{"compound": "MgPb4Se4Te", "space_group": "I4/m", "system": "in the Pb4CdTeSe4 lattice", "method": "PET-OMAD-S (machine-learned potential)", "remark": "without LO-TO splitting", "highest-frequency Γ mode without LO–TO splitting [cm-1]": 160}
{"compound": "zinc-blende GaAs", "space_group": "F-43m", "system": "+4.5% uniaxial strain along [001]", "method": "SCAN", "strain-induced change in total energy [meV per atom]": 13.22, "uniaxial stress (tension positive) [GPa]": 4.150}
{"compound": "CdO4Sc2", "space_group": "R3m", "method": "DFT-HSE06", "average volume per atom [Å³ per atom]": 13.4}
{"compound": "BaSrPt2Ga2", "space_group": "P-3m1", "method": "MACE-MPA-0 (machine-learned potential)", "C44 [GPa]": 21.20, "Poisson's ratio νH in the Hill approximation": 0.367, "polycrystalline longitudinal elastic wave velocity vl [km s⁻¹]": 3.020, "speed of sound (shear waves, polycrystal) [km s⁻¹]": 1.384, "Debye temperature ΘD from the average sound velocity [K]": 156.3}